Task: estimate the HISS + one-dimensional multiphonon theory with HSE06 coupling result for carbon incorporated on the lanthanum sublattice (CLa) in A-type La$_{2}$O$_{3}$ (μ$_{tot}$(q = +4) = 3 μB, μ$_{tot}$(q = +3) = 2 μB, q = +3 in a metastable atomic configuration) (remark: it has rearranged away from the named sites; the same atoms are lower as another defect; the spin is unsure; the host also self-traps holes; the repulsion is overstated; such values missed their lab check badly, and real capture can be far faster).
Answer: hole capture cross section by direct multiphonon emission at room temperature for the defect in charge state +3 6e-20 cm²